{"formula": "amorphous InGaZnO4 of low density (5.24 g/cm³)", "case": "O atom (bonded to 2 In and 1 Ga; 2.93 Å from the defect) at an O vacancy holding one H (charge -1; as H on metal; the missing O was bonded to 2 Ga and 1 Zn; nearest metals Ga at 1.4 Å, Ga at 1.4 Å, Zn at 1.9 Å, Ga at 3.8 Å and In at 3.8 Å)", "xc": "HSE06 on r²SCAN geometries", "remark": "such values missed their lab check; a learned potential made the glass; metals trap two of the electrons, and in HSE06 such forms are almost never as stable as charge +1", "nuclear quadrupole coupling constant C_Q of ¹⁷O [MHz]": 5.18}